Calculated properties

According to r2SCAN+rVV10, C15Bi2O15W3 in P-1 (at 1 GPa) (remark: without LO-TO splitting) has a highest zone-center phonon frequency of 2133 cm⁻¹. According to PBEsol, Cs1 Se3 in P-1 (+2.4% axial strain along [001] at fixed cross-section) has a theoretical band gap of 0.79 eV. According to rev-vdW-DF2, iodine trichloride (ICl3) in P-1 (at 0.5 GPa) has a hole mass (harmonic mean over directions) of 2.053 m_e. According to SCAN0, chromium sulfide chloride (CrSCl) in P3m1 has a net magnetic moment of 1.00 μB per atom. At the MACE-MPA-0 (machine-learned potential) level, Ti4WIn3 in P4/mmm shows a formation energy of -0.15 eV per atom. According to HISS, Co1 Mn7 in R-3m has a net magnetic moment of 4.02 μB per atom. At the HSE06 level, Hg1 Mg1 Te4 Zn2 in Amm2 (+2% equibiaxial strain in (010)) shows a longest distance from Mg to its first shell of neighbours of 2.820 Å and a strain normal to the (010) plane of -1.488 %. According to HSE06, NbVO5 in P4/nmm has a theoretical smallest direct gap of 3.047 eV.